Formula	Space group	Functional	Result
BaTeS2O8	C2/m	DFT (r2SCAN)	NN S–O separation 1.45 angstrom; NN Te–O separation 2.24 angstrom; NN Ba–O separation 2.70 angstrom
rhombohedral Tl2HgThBr6	R3	r2SCAN+rVV10	NN Th–Br separation 2.84 angstrom; NN Tl–Br separation 3.23 angstrom; NN Tl–Hg separation 3.43 angstrom
monoclinic Sr3O2Cl2	C2/m	r2SCAN+rVV10	NN Sr–O separation 2.36 angstrom; NN Sr–Cl separation 2.98 angstrom
tetragonal Ta4NiP	P4/mcc	DFT (r2SCAN)	dNN(Ni–Ni) 2.46 angstrom; dNN(P–P) 2.46 angstrom; NN Ta–Ni separation 2.60 angstrom